Relaxed structures from a DFT study of these cases:
- an O vacancy with added S near the interface of amorphous Al2O3 on amorphous SiO2
- an O vacancy near the interface of amorphous Al2O3 on amorphous SiO2

They can include metastable forms and reference structures, such as a clean host or a free molecule. Learned potentials proposed many of the starting structures, and made any amorphous part.

A periodic cell (Al52O147SSi35, charge +4), relaxed in r2SCAN:
235
Lattice="11 0 0 0 11 0 0 0 24.3453" pbc="T T T"
Al 2.405 8.307 0.066
Al 5.335 0.96 0.159
Al 2.485 2.875 0.171
O 2.844 6.307 0.205
Si 7.089 7.38 0.297
O 1.042 1.895 0.381
Si 8.866 5.11 0.406
O 4.204 8.641 0.405
O 4.048 2.115 0.542
Al 5.957 4.774 0.569
O 2.391 10.209 0.59
Al 0.913 0.144 0.73
Al 10.514 2.757 0.808
O 7.621 4.309 1.137
O 9.412 1.507 1.168
O 6.011 6.494 1.192
Al 9.801 7.741 1.268
O 8.036 8.228 1.36
O 9.579 5.987 1.614
Al 3.828 9.959 1.632
O 1.784 7.9 1.694
O 5.125 0.149 1.771
O 2.599 3.656 1.826
Al 2.346 6.227 1.946
O 5.413 4.047 2.068
Al 4.146 2.894 2.208
O 10.893 3.49 2.38
O 0.635 10.769 2.469
Al 8.488 1.189 2.561
O 10.438 8.506 2.658
O 7.48 10.773 2.818
Al 5.377 6.703 2.924
Al 1.238 9.091 2.89
Al 7.091 4.046 2.967
Al 10.307 5.107 2.977
O 1.14 5.459 3.001
Al 7.374 9.028 2.954
O 7.097 2.217 3.123
O 5.772 8.376 3.067
O 3.631 6.351 3.205
O 3.064 9.764 3.205
Al 5.921 0.805 3.294
Al 1.471 3.595 3.273
O 4.431 1.95 3.669
O 8.737 4.362 3.652
Al 0.351 0.755 3.879
O 9.641 1.279 3.923
O 1.647 1.906 3.942
O 6.348 5.535 3.915
O 10.094 6.249 4.311
O 8.34 8.49 4.321
Al 10.148 7.993 4.391
O 2.702 3.985 4.521
O 0.969 8.427 4.519
Al 3.89 10.128 4.715
O 5.575 10.734 4.712
Al 2.966 5.686 4.818
Al 3.188 2.25 5.016
Al 9.444 2.346 5.313
O 10.832 3.433 5.272
Al 9.121 5.123 5.341
O 0.316 10.785 5.412
O 3.052 0.436 5.614
Al 6.202 5.875 5.739
O 3.508 8.691 5.699
O 4.403 5.59 5.768
O 8.389 3.564 6.019
O 7.97 6.293 5.955
Al 1.801 8.233 6.018
Al 7.869 8.102 6.057
O 1.936 6.503 6.22
O 9.918 8.37 6.248
O 6.06 7.61 6.33
Al 6.428 10.949 6.292
Al 9.798 10.358 6.371
Al 1.651 0.041 6.571
O 9.602 1.187 6.619
O 6.576 1.583 6.632
O 7.974 9.972 6.561
O 3.604 2.858 6.747
O 10.256 5.468 6.747
Al 0.032 3.942 6.924
O 6.132 4.535 7.018
Al 4.637 8.379 7.018
Al 7.128 3.097 7.114
Al 4.368 4.507 7.25
O 5.479 9.921 7.289
O 1.581 9.435 7.409
O 1.265 1.371 7.646
O 1.604 4.179 7.591
Al 9.763 6.801 7.758
Al 1.863 5.884 7.991
Al 10.505 1.302 8.243
Al 2.466 2.704 8.155
O 3.665 5.986 8.213
O 8.319 7.939 8.16
O 9.972 10.508 8.211
O 10.198 3.095 8.287
Al 8.43 9.683 8.491
O 3.862 8.779 8.614
O 0.345 6.822 8.694
O 8.688 5.674 8.824
O 7.467 3.21 8.912
O 4.384 3.78 9.039
Al 2.277 9.319 9.113
Al 5.486 9.684 9.053
Al 9.049 4.014 9.262
Al 7.387 6.798 9.324
O 7.164 10.436 9.337
O 4.956 0.266 9.734
O 6.081 8.046 9.665
Al 6.003 3.749 9.781
O 2.004 2.66 9.868
O 1.956 5.363 9.877
Al 3.886 5.388 9.953
O 10.822 1.055 10.119
O 5.977 5.516 10.11
O 2.325 10.8 10.056
S 10.211 9.27 10.327
O 1.936 8.047 10.435
Al 6.598 0.702 10.537
Al 0.773 6.664 10.477
Al 1.582 1.251 10.836
O 9.787 4.161 10.833
O 8.303 0.952 11.02
O 6.04 2.538 11.098
Al 1.658 3.99 11.099
O 7.813 7.025 11.071
Al 3.979 10.881 11.132
Si 9.759 0.389 11.188
O 4.089 6.737 11.203
Al 5.878 7.209 11.275
O 10.345 7.793 11.313
O 3.353 4.14 11.651
Si 3.074 7.951 11.658
O 3.939 9.249 11.651
O 5.748 0.056 11.982
O 0.974 5.584 12.045
O 2.984 0.933 12.137
O 0.962 2.576 12.127
Si 8.964 7.277 12.169
O 7.59 4.145 12.307
Si 9.18 4.378 12.318
O 10.38 0.662 12.646
Si 6.436 3.089 12.636
O 9.392 5.894 12.84
O 6.041 7.873 12.87
O 2.254 7.62 12.999
O 8.576 8.416 13.209
Si 10.849 2.121 13.277
O 9.792 3.317 13.346
Si 3.66 4.025 13.257
O 5.275 3.98 13.325
Si 6.078 0.368 13.541
O 6.843 1.815 13.54
Si 1.623 6.193 13.472
Si 3.212 1.103 13.773
Si 7.072 8.558 13.893
O 3.106 2.696 14.006
O 2.844 5.24 13.954
O 4.641 0.545 14.243
O 6.909 10.158 14.164
O 2.111 0.208 14.515
O 0.511 6.408 14.591
O 0.198 1.835 14.806
O 7.065 7.821 15.312
Si 1.011 0.68 15.612
Si 10.929 6.552 16.104
O 0.119 10.457 16.115
O 9.738 5.486 16.387
O 10.331 8.037 16.364
O 1.764 1.325 16.855
Si 6.852 7.9 16.907
O 1.146 6.288 17.117
Si 10.652 9.372 17.223
O 5.379 7.346 17.259
O 7.051 9.467 17.364
O 8.144 1.208 17.621
O 1.684 3.777 17.63
O 7.771 6.762 17.594
Si 8.817 5.544 17.732
O 8.185 4.038 17.945
O 3.186 8.351 17.949
Si 1.846 2.271 18.138
O 9.417 9.964 18.064
Si 7.955 10.619 18.118
Si 1.849 5.286 18.158
O 3.408 5.718 18.193
Si 4.198 7.129 18.308
O 0.709 9.008 18.379
Si 7.993 2.55 18.587
O 3.278 2.04 18.861
O 9.739 6.078 18.961
Si 2.174 9.032 19.005
O 0.72 1.821 19.243
O 6.509 2.315 19.242
O 2.574 10.553 19.267
O 1.132 5.344 19.623
O 7.3 10.809 19.603
Si 3.31 0.819 19.926
O 9.029 2.455 19.858
O 4.664 7.246 19.868
O 4.812 0.407 20.216
Si 6.307 0.973 20.157
Si 10.691 5.774 20.234
O 2.298 8.156 20.37
Si 0.793 1.433 20.824
O 9.784 4.706 21.039
Si 3.614 7.503 21.083
O 2.372 1.253 21.205
Si 9.554 3.151 21.231
O 10.951 0.125 21.259
O 10.963 6.851 21.379
O 6.566 1.398 21.676
O 0.014 2.578 21.668
O 3.28 6.169 21.921
O 4.265 8.57 22.109
O 9.907 9.007 22.079
O 8.483 2.9 22.422
Si 10.082 10.55 22.511
Si 10.973 7.886 22.599
O 8.663 0.287 22.694
Si 7.672 1.548 22.83
O 1.484 8.332 22.958
O 2.435 4.035 23.281
Si 3.384 5.326 23.293
Si 5.048 9.108 23.383
O 5.117 10.684 23.392
O 4.915 4.873 23.589
O 6.477 8.355 23.552
O 7.974 6.209 23.907
O 10.806 10.529 23.938
O 10.387 7.442 24.037
O 6.861 1.72 24.21
O 9.97 4.12 24.196

A periodic cell (Al52O147SSi35, charge +2), relaxed in r2SCAN:
235
Lattice="11 0 0 0 11 0 0 0 24.3453" pbc="T T T"
Al 2.384 8.284 0.063
Al 5.351 0.946 0.151
Al 2.511 2.871 0.175
O 2.858 6.276 0.211
Si 7.122 7.366 0.295
O 1.077 1.896 0.406
Si 8.927 5.106 0.429
O 4.192 8.612 0.397
O 4.069 2.104 0.558
Al 6.017 4.757 0.574
O 2.377 10.189 0.605
Al 0.901 0.144 0.722
Al 10.543 2.762 0.835
O 9.45 1.503 1.156
O 7.677 4.302 1.167
O 6.048 6.48 1.195
Al 9.841 7.709 1.264
O 8.071 8.215 1.353
Al 3.826 9.946 1.609
O 9.6 5.967 1.676
O 1.792 7.87 1.706
O 5.135 0.121 1.765
O 2.644 3.691 1.819
Al 2.375 6.197 1.953
O 5.463 4.036 2.074
Al 4.18 2.904 2.208
O 10.96 3.513 2.391
Al 8.509 1.187 2.522
O 0.641 10.768 2.472
O 10.447 8.505 2.654
O 7.498 10.766 2.797
Al 5.421 6.686 2.916
Al 7.406 9.023 2.926
Al 1.241 9.089 2.872
Al 7.146 4.032 2.985
Al 10.345 5.082 3.042
O 7.11 2.195 3.125
O 1.24 5.479 3.142
O 5.813 8.36 3.072
O 3.683 6.347 3.181
O 3.077 9.754 3.194
Al 5.941 0.788 3.267
Al 1.517 3.595 3.269
O 4.45 1.93 3.658
O 8.788 4.236 3.736
Al 0.351 0.776 3.861
O 9.643 1.279 3.909
O 1.676 1.895 3.931
O 6.39 5.535 3.92
O 10.068 6.26 4.319
O 8.358 8.524 4.321
Al 10.156 7.986 4.382
O 2.773 3.951 4.511
O 0.964 8.457 4.519
Al 2.931 5.679 4.75
Al 3.892 10.134 4.696
O 5.58 10.736 4.705
Al 3.208 2.237 5.002
Al 9.425 2.44 5.225
O 10.886 3.423 5.279
Al 9.094 5.17 5.348
O 0.31 10.806 5.407
O 3.062 0.434 5.621
Al 6.176 5.894 5.72
O 3.498 8.711 5.697
O 4.365 5.626 5.751
O 7.949 6.323 5.993
Al 7.856 8.125 6.03
Al 1.796 8.242 6.006
O 8.416 3.61 6.098
O 1.911 6.517 6.211
O 6.046 7.639 6.313
O 9.902 8.37 6.263
Al 9.772 10.425 6.325
Al 6.408 10.978 6.282
O 7.959 10.005 6.545
Al 1.643 0.05 6.557
O 9.578 1.247 6.567
O 6.545 1.605 6.657
O 3.595 2.861 6.756
O 10.254 5.488 6.757
Al 0.011 3.96 6.913
O 6.101 4.551 7.002
Al 4.626 8.397 7.007
Al 7.113 3.124 7.114
Al 4.336 4.535 7.219
O 5.474 9.939 7.289
O 1.575 9.446 7.405
O 1.25 1.376 7.64
O 1.586 4.195 7.591
Al 9.753 6.852 7.715
Al 1.835 5.906 7.962
Al 2.437 2.715 8.135
Al 10.477 1.335 8.197
O 3.637 6.017 8.207
O 8.307 7.986 8.174
O 9.951 10.553 8.174
O 10.198 3.119 8.302
Al 8.412 9.731 8.444
O 3.857 8.798 8.614
O 0.334 6.853 8.69
O 8.679 5.717 8.82
O 7.448 3.246 8.916
O 4.375 3.821 9.041
Al 5.479 9.7 9.048
Al 2.265 9.328 9.101
Al 9.033 4.053 9.239
Al 7.396 6.849 9.319
O 7.155 10.462 9.331
O 4.94 0.277 9.735
O 6.068 8.068 9.676
Al 5.987 3.782 9.784
O 1.998 2.671 9.858
O 1.938 5.375 9.875
Al 3.864 5.417 9.929
O 10.804 1.068 10.103
O 5.965 5.543 10.133
O 2.312 10.807 10.052
S 10.204 9.3 10.326
O 1.924 8.064 10.435
Al 6.583 0.72 10.533
Al 0.76 6.679 10.464
Al 1.561 1.262 10.817
O 9.739 4.177 10.83
O 8.284 0.971 11.022
O 6.029 2.56 11.1
Al 1.649 4.001 11.088
O 7.809 7.049 11.068
Al 3.957 10.889 11.128
Si 9.743 0.408 11.175
O 4.067 6.752 11.199
Al 5.868 7.199 11.271
O 10.336 7.819 11.312
O 3.332 4.141 11.66
Si 3.054 7.963 11.663
O 3.91 9.267 11.679
O 5.731 0.069 11.976
O 0.954 5.595 12.04
O 2.962 0.946 12.13
O 0.942 2.587 12.114
Si 8.956 7.3 12.168
O 7.565 4.162 12.349
Si 9.156 4.394 12.32
O 10.36 0.678 12.636
Si 6.413 3.096 12.646
O 9.377 5.913 12.834
O 6.031 7.86 12.87
O 2.232 7.622 13.001
O 8.559 8.433 13.209
Si 10.835 2.132 13.272
O 9.785 3.335 13.341
Si 3.63 4.024 13.263
O 5.245 3.974 13.339
Si 6.053 0.367 13.54
O 6.819 1.815 13.542
Si 1.595 6.196 13.475
Si 3.179 1.103 13.769
Si 7.054 8.549 13.904
O 3.072 2.696 14.01
O 2.82 5.244 13.954
O 4.612 0.549 14.233
O 6.872 10.152 14.159
O 2.077 0.205 14.501
O 0.488 6.402 14.595
O 0.178 1.833 14.799
O 7.06 7.812 15.315
Si 0.987 0.676 15.619
Si 10.917 6.541 16.123
O 0.097 10.454 16.12
O 9.728 5.473 16.392
O 10.333 8.032 16.359
O 1.758 1.331 16.838
Si 6.846 7.878 16.924
O 1.144 6.265 17.113
O 5.375 7.305 17.241
Si 10.645 9.36 17.241
O 7.042 9.45 17.365
O 8.148 1.19 17.632
O 1.677 3.76 17.632
O 7.777 6.746 17.594
Si 8.821 5.529 17.759
O 3.199 8.352 17.935
O 8.196 4.019 17.966
Si 1.833 2.253 18.149
O 9.408 9.943 18.075
Si 7.946 10.604 18.132
Si 1.84 5.268 18.174
O 3.396 5.706 18.191
Si 4.192 7.121 18.295
O 0.718 8.991 18.369
Si 7.995 2.527 18.62
O 3.271 2.022 18.852
O 9.764 6.081 18.957
Si 2.186 9.014 18.999
O 0.712 1.782 19.236
O 6.506 2.3 19.252
O 2.572 10.538 19.261
O 1.121 5.31 19.632
O 7.283 10.79 19.607
Si 3.304 0.802 19.927
O 9.031 2.415 19.881
O 4.675 7.224 19.852
O 4.807 0.406 20.216
Si 6.307 0.968 20.182
Si 10.677 5.747 20.258
O 2.314 8.131 20.356
Si 0.775 1.398 20.832
O 9.751 4.684 21.035
Si 3.627 7.487 21.071
O 10.971 0.07 21.247
O 2.366 1.244 21.199
Si 9.556 3.128 21.254
O 10.978 6.819 21.392
O 6.57 1.347 21.703
O 0.025 2.563 21.66
O 3.326 6.152 21.924
O 4.303 8.552 22.085
O 9.898 8.957 22.123
O 8.502 2.876 22.456
Si 10.096 10.503 22.507
Si 10.984 7.854 22.62
O 8.681 0.257 22.693
Si 7.695 1.52 22.835
O 1.504 8.3 22.949
O 2.489 4.01 23.269
Si 3.421 5.312 23.298
Si 5.047 9.084 23.381
O 5.089 10.658 23.41
O 4.955 4.868 23.608
O 6.483 8.341 23.566
O 8.003 6.184 23.926
O 10.832 10.51 23.928
O 10.439 7.351 24.065
O 6.878 1.689 24.224
O 10.034 4.134 24.22

A periodic cell (Al52O147SSi35, charge +1, net moment 1 μB), relaxed in r2SCAN:
235
Lattice="11 0 0 0 11 0 0 0 24.3453" pbc="T T T"
Al 2.387 8.337 0.043
Al 5.345 0.96 0.132
Al 2.501 2.881 0.15
O 2.863 6.296 0.193
Si 7.127 7.38 0.245
O 4.194 8.642 0.349
O 1.058 1.91 0.379
Si 8.907 5.114 0.414
O 4.072 2.128 0.524
Al 6.002 4.779 0.576
O 2.39 10.229 0.603
Al 0.899 0.165 0.744
Al 10.524 2.77 0.834
O 7.656 4.313 1.149
O 9.434 1.508 1.158
O 6.063 6.507 1.171
Al 9.853 7.718 1.234
O 8.089 8.262 1.26
Al 3.845 9.945 1.61
O 5.132 0.145 1.741
O 9.557 5.99 1.658
O 1.848 7.929 1.695
O 2.63 3.688 1.783
Al 2.377 6.246 1.934
O 5.439 4.076 2.077
Al 4.167 2.925 2.187
O 10.928 3.516 2.387
Al 8.497 1.228 2.54
O 0.633 10.808 2.495
O 10.506 8.497 2.608
Al 7.404 9.057 2.829
O 7.486 10.801 2.782
Al 5.425 6.734 2.902
Al 1.259 9.129 2.872
Al 7.131 4.072 2.993
Al 10.323 5.102 3.015
O 1.2 5.503 3.026
O 5.793 8.425 2.961
O 7.084 2.232 3.112
Al 1.506 3.64 3.226
O 3.682 6.389 3.175
O 3.073 9.8 3.187
Al 5.92 0.819 3.259
O 4.414 1.952 3.633
O 8.768 4.29 3.723
Al 0.323 0.818 3.895
O 9.614 1.332 3.93
O 1.646 1.949 3.918
O 6.388 5.589 3.914
O 8.378 8.413 4.124
O 10.114 6.26 4.311
Al 10.18 7.986 4.341
O 2.762 4.014 4.459
O 0.973 8.509 4.525
Al 3.855 10.221 4.694
O 5.537 10.797 4.699
Al 2.98 5.72 4.766
Al 3.167 2.288 4.988
Al 9.401 2.466 5.276
O 10.864 3.428 5.324
Al 9.109 5.207 5.357
O 0.246 10.859 5.445
O 2.995 0.482 5.613
Al 6.204 5.933 5.738
O 3.53 8.776 5.679
O 4.397 5.665 5.764
Al 7.871 8.212 5.83
O 7.971 6.391 6.003
Al 1.838 8.279 5.999
O 8.378 3.663 6.088
Al 6.461 0.012 6.245
O 1.97 6.55 6.181
O 6.075 7.715 6.198
O 9.837 8.344 6.21
O 7.958 10.049 6.161
Al 9.674 10.496 6.374
Al 1.59 0.099 6.586
O 9.529 1.317 6.633
O 6.544 1.639 6.673
O 3.572 2.904 6.691
O 10.278 5.518 6.739
Al 0 3.981 6.959
O 6.099 4.59 7.023
Al 4.696 8.486 6.956
Al 7.106 3.159 7.148
Al 4.337 4.543 7.215
O 5.601 9.961 7.316
O 1.615 9.471 7.392
O 1.587 4.211 7.604
Al 9.831 6.939 7.646
O 1.255 1.436 7.676
Al 1.859 5.918 7.949
Al 10.486 1.396 8.228
Al 2.517 2.779 8.192
O 10.031 10.596 8.157
O 3.633 5.929 8.265
O 10.156 3.173 8.357
O 8.668 8.134 8.476
O 0.421 6.918 8.578
O 3.932 8.783 8.584
O 8.678 5.722 8.752
O 7.374 3.28 8.964
O 4.253 3.656 8.982
Al 2.333 9.324 9.069
Al 5.629 9.616 9.053
Al 8.852 9.741 9.101
Al 8.971 4.085 9.314
Al 7.645 6.994 9.358
O 7.28 10.35 9.489
O 6.135 7.917 9.624
O 5.01 0.19 9.707
Al 5.844 3.656 9.818
O 1.945 2.701 9.897
O 1.861 5.373 9.915
Al 3.788 5.333 10.026
O 2.338 10.833 9.994
O 10.79 1.183 10.192
O 5.656 5.302 10.374
Al 0.687 6.693 10.395
O 1.86 8.11 10.402
Al 6.58 0.689 10.551
Al 1.579 1.269 10.824
O 8.219 1.245 10.941
O 9.689 4.193 10.914
S 10.215 9.69 10.925
O 5.894 2.456 11.14
O 7.717 6.772 11.107
Al 3.968 10.859 11.082
Al 1.579 4.002 11.152
O 3.972 6.792 11.167
Al 5.82 6.974 11.235
O 10.234 7.296 11.173
Si 9.647 0.701 11.298
O 3.305 4.131 11.665
Si 2.97 7.978 11.653
O 3.797 9.295 11.74
O 5.736 10.976 11.966
O 2.992 0.95 12.084
O 0.935 5.442 12.135
Si 8.948 7.125 12.128
O 0.96 2.551 12.203
O 7.59 3.945 12.38
Si 9.13 4.377 12.43
Si 6.363 2.993 12.662
O 10.092 0.95 12.812
O 5.982 7.756 12.809
O 2.143 7.575 12.972
O 9.16 5.851 13.062
O 8.518 8.374 13.053
O 5.245 3.94 13.35
Si 3.634 4.007 13.266
Si 10.861 2.25 13.412
Si 6.005 0.254 13.538
O 9.909 3.512 13.52
Si 1.587 6.127 13.479
O 6.736 1.714 13.579
Si 3.166 1.069 13.727
Si 7.038 8.443 13.807
O 3.102 2.657 14.007
O 2.858 5.231 13.987
O 6.833 10.036 14.136
O 4.554 0.426 14.216
O 2.015 0.204 14.434
O 0.507 6.357 14.624
O 0.23 1.902 14.927
O 7.087 7.728 15.247
Si 1.018 0.671 15.635
Si 10.927 6.511 16.127
O 0.112 10.455 16.13
O 9.74 5.444 16.407
O 10.352 8.01 16.359
Si 6.858 7.838 16.848
O 1.862 1.252 16.853
O 1.142 6.235 17.14
O 5.38 7.286 17.193
Si 10.657 9.343 17.228
O 7.062 9.417 17.289
O 8.16 1.163 17.607
O 1.713 3.714 17.633
O 7.774 6.722 17.572
Si 8.821 5.511 17.755
O 3.207 8.332 17.902
O 8.195 3.998 17.963
Si 1.882 2.206 18.147
O 9.413 9.913 18.062
Si 7.948 10.568 18.083
Si 1.851 5.229 18.175
O 3.405 5.686 18.191
Si 4.205 7.104 18.26
O 0.729 8.991 18.363
Si 8.008 2.498 18.598
O 3.308 2 18.883
O 9.754 6.07 18.962
Si 2.202 8.992 18.975
O 0.748 1.722 19.221
O 6.519 2.261 19.229
O 2.609 10.506 19.263
O 1.117 5.258 19.627
O 7.274 10.741 19.555
O 4.696 7.223 19.817
Si 3.328 0.768 19.942
O 9.05 2.39 19.857
O 4.829 0.371 20.235
Si 6.329 0.927 20.158
Si 10.68 5.724 20.249
O 2.323 8.095 20.322
Si 0.794 1.368 20.825
O 9.749 4.667 21.029
Si 3.649 7.486 21.041
O 2.381 1.203 21.208
Si 9.575 3.105 21.231
O 10.977 0.059 21.272
O 10.996 6.802 21.378
O 0.057 2.562 21.62
O 6.625 1.312 21.668
O 3.355 6.16 21.907
O 4.307 8.583 22.032
O 9.91 8.937 22.133
O 8.54 2.837 22.441
Si 10.11 10.48 22.533
Si 0.009 7.835 22.608
O 8.691 0.221 22.724
Si 7.715 1.496 22.829
O 1.521 8.317 22.917
O 2.488 4.026 23.245
Si 3.422 5.327 23.289
Si 5.049 9.105 23.337
O 5.107 10.679 23.372
O 6.473 8.336 23.506
O 4.955 4.878 23.597
O 8.006 6.191 23.885
O 10.843 10.482 23.956
O 10.489 7.318 24.055
O 6.875 1.696 24.195
O 10.017 4.139 24.213

A periodic cell (Al52O147SSi35, charge +2), relaxed in r2SCAN:
235
Lattice="11 0 0 0 11 0 0 0 24.3453" pbc="T T T"
Al 2.391 8.331 0.026
Al 5.361 0.977 0.113
Al 2.504 2.878 0.146
O 2.873 6.287 0.194
Si 7.145 7.385 0.23
O 4.195 8.656 0.326
O 1.056 1.921 0.392
Si 8.944 5.137 0.45
O 4.068 2.121 0.525
Al 6.031 4.773 0.567
O 2.372 10.232 0.596
Al 0.881 0.175 0.735
Al 10.541 2.798 0.86
O 6.078 6.51 1.149
O 9.456 1.533 1.182
O 7.689 4.333 1.183
Al 9.881 7.714 1.218
O 8.12 8.268 1.236
Al 3.852 9.974 1.57
O 5.159 0.151 1.722
O 9.58 6 1.72
O 1.847 7.924 1.677
O 2.632 3.693 1.785
Al 2.391 6.252 1.926
O 5.457 4.065 2.063
Al 4.177 2.926 2.178
O 10.944 3.564 2.419
O 0.641 10.832 2.496
Al 8.515 1.252 2.557
O 10.526 8.514 2.584
Al 7.445 9.069 2.793
Al 1.289 9.154 2.832
O 7.519 10.814 2.786
Al 5.44 6.754 2.863
O 5.843 8.432 2.943
Al 7.14 4.081 2.998
O 7.094 2.242 3.125
Al 10.325 5.113 3.099
O 1.266 5.532 3.127
O 3.706 6.409 3.142
Al 5.936 0.819 3.242
Al 1.532 3.65 3.237
O 3.091 9.818 3.154
O 4.411 1.939 3.623
O 8.763 4.287 3.813
Al 0.32 0.822 3.901
O 9.636 1.391 3.946
O 6.389 5.6 3.881
O 1.612 1.981 3.983
O 8.421 8.418 4.101
Al 10.222 8.012 4.307
O 10.14 6.279 4.403
O 2.809 4.003 4.454
O 1.014 8.522 4.478
Al 2.934 5.731 4.695
Al 3.862 10.238 4.662
O 5.548 10.774 4.666
Al 3.183 2.294 4.989
Al 9.407 2.544 5.279
O 10.816 3.601 5.399
O 0.263 10.864 5.445
Al 9.107 5.244 5.45
O 3.024 0.502 5.613
O 4.351 5.688 5.719
Al 6.161 5.954 5.673
Al 7.785 8.217 5.747
O 3.523 8.814 5.67
O 7.924 6.431 5.997
Al 1.846 8.32 5.968
O 6.018 7.747 6.081
O 7.971 10.02 6.13
O 8.414 3.697 6.216
O 1.929 6.586 6.187
O 9.978 8.444 6.184
Al 6.474 10.988 6.196
Al 9.68 10.496 6.373
O 6.543 1.634 6.538
Al 1.611 0.118 6.57
O 9.559 1.335 6.607
O 3.56 2.937 6.726
O 6.086 4.602 6.941
O 10.164 5.622 6.946
Al 4.688 8.494 6.936
Al 7.033 3.144 7.095
Al 10.928 4.077 7.06
Al 4.344 4.577 7.176
O 5.637 9.95 7.302
O 1.618 9.497 7.392
O 1.548 4.267 7.649
Al 10.117 7.243 7.552
O 1.26 1.447 7.674
Al 1.938 5.967 7.934
Al 10.489 1.365 8.19
Al 2.467 2.806 8.169
O 3.712 6.022 8.193
O 9.992 10.602 8.17
O 10.151 3.141 8.428
O 8.836 8.072 8.506
O 0.568 7.024 8.63
O 3.935 8.819 8.571
O 7.251 3.185 8.909
O 4.305 3.782 9.026
Al 5.661 9.557 9.023
Al 2.344 9.356 9.068
O 8.637 5.555 9.239
Al 8.961 9.691 9.244
Al 8.833 3.896 9.306
Al 7.696 6.977 9.301
O 6.104 7.795 9.436
O 7.31 10.138 9.576
O 5.091 0.177 9.697
O 2.007 2.717 9.903
Al 5.851 3.671 9.907
O 2.021 5.418 9.898
Al 3.935 5.462 9.933
O 2.413 10.865 9.986
O 10.841 1.177 10.189
O 5.791 5.349 10.438
Al 0.862 6.75 10.436
Al 6.66 0.568 10.518
O 8.274 1.203 10.536
O 1.983 8.155 10.46
Al 1.622 1.267 10.82
O 7.798 7.293 11.043
S 10.441 9.511 10.977
Si 9.62 1.692 11.144
O 9.442 3.429 11.059
Al 1.759 4.038 11.131
Al 4.025 10.889 11.074
O 4.071 6.843 11.158
Al 5.906 7.057 11.208
O 6.022 2.573 11.287
O 10.416 7.767 11.257
Si 3.085 8.016 11.706
O 3.386 4.112 11.772
O 3.902 9.339 11.794
O 5.815 0.023 11.976
O 0.979 5.567 12.008
O 3.026 0.961 12.087
Si 9.01 7.319 12.085
O 0.988 2.599 12.194
O 9.404 5.813 12.376
Si 9.129 4.281 12.534
O 9.861 1.33 12.684
O 7.601 4.034 12.831
O 6.049 7.724 12.837
Si 6.353 3.024 12.851
O 2.253 7.569 13.011
O 8.617 8.206 13.336
Si 10.909 2.338 13.447
Si 3.601 3.963 13.38
Si 1.567 6.16 13.47
Si 6.049 0.234 13.566
O 10.146 3.743 13.631
O 5.205 3.91 13.56
Si 3.178 1.015 13.741
O 6.767 1.696 13.679
Si 7.058 8.39 13.899
O 2.717 5.158 14.037
O 3.056 2.592 14.075
O 6.875 10.001 14.136
O 4.576 0.382 14.207
O 2.02 0.122 14.401
O 0.4 6.411 14.528
O 0.206 1.789 14.895
O 7.011 7.695 15.33
Si 1.037 0.585 15.62
Si 10.886 6.49 16.086
O 0.118 10.4 16.14
O 9.662 5.46 16.348
O 10.351 7.984 16.389
O 1.9 1.208 16.798
Si 6.803 7.818 16.931
O 1.127 6.117 17.026
O 5.332 7.238 17.225
Si 10.636 9.318 17.26
O 7 9.399 17.353
O 8.127 1.144 17.601
O 1.617 3.628 17.635
O 7.741 6.712 17.636
Si 8.793 5.497 17.741
O 8.181 3.979 17.93
O 3.09 8.179 17.875
O 9.372 9.894 18.05
Si 1.853 2.121 18.126
Si 1.816 5.153 18.125
O 3.381 5.567 18.137
Si 7.913 10.559 18.108
Si 4.139 7.002 18.255
O 0.688 8.998 18.421
Si 7.99 2.488 18.585
O 3.272 1.971 18.885
O 9.768 6.029 18.923
Si 2.188 8.947 18.964
O 2.723 10.439 19.138
O 0.719 1.551 19.158
O 6.503 2.268 19.222
O 1.12 5.268 19.589
O 7.274 10.758 19.591
O 9.044 2.389 19.834
O 4.631 7.152 19.804
Si 3.328 0.709 19.91
Si 6.324 0.953 20.177
Si 10.683 5.71 20.227
O 4.83 0.391 20.274
O 2.311 8.121 20.351
Si 0.759 1.273 20.78
O 9.764 4.651 21.02
Si 3.631 7.479 21.046
O 2.334 1.05 21.165
Si 9.613 3.082 21.201
O 10.873 0.032 21.284
O 10.993 6.801 21.347
O 0.114 2.55 21.519
O 6.637 1.377 21.674
O 3.34 6.165 21.925
O 4.329 8.579 22.009
O 9.868 8.888 22.19
O 8.643 2.775 22.456
Si 0.002 7.798 22.608
Si 10.048 10.44 22.565
O 8.616 0.152 22.776
Si 7.729 1.495 22.841
O 1.504 8.313 22.916
O 2.498 4.019 23.242
Si 3.435 5.318 23.293
Si 5.064 9.11 23.315
O 5.128 10.685 23.363
O 6.486 8.338 23.494
O 4.969 4.87 23.597
O 8.034 6.188 23.9
O 10.812 10.473 23.974
O 10.516 7.239 24.057
O 6.881 1.743 24.198
O 10.046 4.164 24.239
